{"formula": "FeCoPt", "sg": "I4mm, No. 107", "case": "with the lattice vectors of FeCoNi", "xc": "DFT-LDA", "magnetic moment [μB/atom]": 0.98}